* LaMn$_2$Si$_2$ [I4/mmm], (101) surface plane, 3.7 Å film: DFT (PBEsol) magnetization M 1.19 μB/atom
* V2MnCo [P4/mmm]: vdW-DF-cx magnetization M 0.39 μB/atom
* L12 Ni3Fe [Pm-3m], (111) surface, 4.1 Å film: revPBE magnetization M 1.18 μB/atom
* FeNi2 [P2/m], (001) surface, 18.1 Å film: optB88-vdW magnetization M 1.32 μB/atom
* NbO$_4$Ti [I$\bar{4}$m2]: DFT (PBE) magnetization M 0.09 μB/atom
* MnP$_4$Rh [P2/m], (110) surface plane, 9.7 Å film: DFT (PBEsol) magnetization M 0.09 μB/atom
* cobalt, (0001)-cut slab, about 10 Å thick: DFT (PBEsol) magnetization M 1.61 μB/atom
* CrF$_6$V [R$\bar{3}$]: hybrid DFT (HSE06) magnetization M 0.62 μB/atom
* CdFe$_2$O$_6$Sr$_3$ [C2/m]: DFT (PBE) magnetization M 0.55 μB/atom
* B2 MnNi [Pm$\bar{3}$m], (110) surface plane, 4.1 Å film: DFT (PBEsol) magnetization M 2.23 μB/atom
* hexagonal FeTe [P63/mmc]: DFT (LDA) magnetization M 1.01 μB/atom
* CrCo2Si [Fm-3m], (110) surface, 7.9 Å film: optB88-vdW magnetization M 0.64 μB/atom
* Al$_2$CuMn [P4/mmm], (110) surface plane, 4.0 Å film: DFT (r2SCAN) magnetization M 0.89 μB/atom
* Co$_2$Sn$_2$Th [P4/nmm]: DFT (PBEsol) magnetization M 0.13 μB/atom
* AgCoIr [Imm2], (100) surface plane, 6.7 Å film: DFT (PBE) magnetization M 0.90 μB/atom
* MnNi2Cl6 [C2/m], sheet, 2 layers: rev-vdW-DF2 magnetization M 1.00 μB/atom
* Co$_2$Ru, (100)-cut slab, about 9 Å thick ({10-12} on the underlying hexagonal axes): DFT (LDA) magnetization M 0.86 μB/atom
* SrFe2As2 [I4/mmm], (101) surface, 7.5 Å film: DFT (r2SCAN) magnetization M 1.00 μB/atom
* Fe$_2$NiPt [C2/m], (010) surface plane, 5.4 Å film: DFT (PBE) magnetization M 1.72 μB/atom
* marcasite chromium diantimonide, (001) surface plane, 7.9 Å film: DFT (PBEsol) magnetization M 1.06 μB/atom
* AgCo [R$\bar{3}$m], (10$\bar{1}$0) surface plane, 3.9 Å film: DFT (r2SCAN) magnetization M 0.99 μB/atom
* CrTaO4 [I41md], (110) surface, 9.3 Å film: r²SCAN+rVV10 magnetization M 0.50 μB/atom
* Fe$_3$Ni$_2$ [Fmmm], (010) surface plane, 5.6 Å film: DFT (PBEsol) magnetization M 1.90 μB/atom
* MnFe2Co [Cmmm]: DFT (PBEsol) magnetization M 1.77 μB/atom
* RhCo [R-3m], (10-10) surface, 3.8 Å film: DFT (PBE) magnetization M 1.43 μB/atom
* B19 AuTi [Pmma], (110) surface plane, 4.9 Å film: DFT (r2SCAN) magnetization M 0.66 μB/atom
* rhombohedral vanadium(III) oxide: DFT (LDA) magnetization M 0.42 μB/atom
* Co$_5$Fe$_2$ [C2/m], (100) surface plane, 11.8 Å film: DFT (LDA) magnetization M 1.94 μB/atom
* AuInMnZr [P4mm], (110) surface plane, 9.8 Å film: DFT (PBE) magnetization M 0.71 μB/atom
* CdI2-type iron(II) bromide, isolated sheet, 1 layer: DFT (PBE) magnetization M 1.33 μB/atom
* GaMnSn [P4/nmm]: DFT (PBEsol) magnetization M 0.71 μB/atom
* Br$_4$CdFe [C2/m], isolated sheet, 1 layer: DFT (LDA) magnetization M 0.67 μB/atom